| formula | case | functional | remark | length of the Al–F bond [Å] | min. Al-O bond distance [Å] | length of the longest aluminum–oxygen bond [Å] |
|---|---|---|---|---|---|---|
| a-Al2O3 with F coverage of 7.2 nm⁻² | surface Al atom (bonded to F and 3 O; 1.6 Å below the adsorbate-free surface's top heavy atom) beside intact adsorbed HCl, coverage 0.90 × 10¹⁴ cm⁻² | r²SCAN+rVV10 | one small patch, and a learned potential made the glass; the surface is metastable, as it has a lower form; a bond of the surface opens | 1.65 | 1.76 | 1.86 |